First-principles data

At the DFT (PBEsol) level, tetragonal ScFe2Pt9 intermetallic (space group P4/mmm) (remark: not the ground state) shows a bulk modulus K of 247 GPa.

According to SevenNet-0+D3(BJ) (machine-learned potential), Si substituting for P in CaAuP (space group P63/mmc) (1 in 8) has a ΔE_sub of 0.6 eV.